DFT results

zinc-blende GaAs (F-43m), Cu_Ga-Si_Ga complex, q = -1 by r2SCAN -> q_Bader(As) for one atom 4.2 Å from the defect center -0.76 e, average Bader charge of 2 Ga atoms 4.5 Å from the defect center 0.66 e, average Bader charge of 4 Ga atoms 5.3 Å from the defect center 0.66 e, q_Bader(Ga) for one atom 5.9 Å from the defect center 0.66 e